Computed values

When olivine-type LiFeAsO4 is calculated with r2SCAN meta-GGA, the largest spin moment on one atom is 3.650 μB.